Simulation summary

We ran r²SCAN on the (110) surface plane of Zn₂Sn₂As₃N (C2, no. 5) and found that its E_surf is 0.71 J/m2.

We ran DFT-LDA on the (112) surface of Zr2NiGe2 (C2/m) (no spin) and found that its E_surf is 2.09 J/m2.

We ran r²SCAN on the (103) surface plane of La₂Ni₄Ge₃As (P4mm, no. 99) (no spin) and found that its E_surf is 1.03 J/m2.

When scandium indium oxide (Sc₃InO₆) (R3̄, no. 148) is calculated with r²SCAN, the cell volume per atom is 12.3 Å³ per atom.

When Nd2S3 (Pnma) is calculated with HSE06+D3 (remark: 4f moments left out), the magnetization M is 0.00 μ_B/atom.

When the Ti-Ga-Al compound Ti₃GaAl₂ (P3̄m1, no. 164) is calculated with r²SCAN, the largest atomic magnetic moment is 0.60 μB, the magnetization is 0.09 T and the unsigned degree of spin polarisation at EF is 3 %.

We ran GGA-PBEsol on yttrium germanide (Y₂Ge) (P6̄2m, no. 189) and found that its ρ is 5.62 g/cc, its ΔE vs. competing phases is 85 meV/atom and its DOS at the Fermi level is 1.07 per eV per atom.

We ran r²SCAN on Ag₂BeSiSe₄ (I4̄, no. 82) and found that its cell volume per atom is 22.3 Å³ per atom.